First-principles data

compound  space group  theory  volume per atom [Å³/atom]
CoNbCl6  No. 146  r2SCAN+U+rVV10  23.6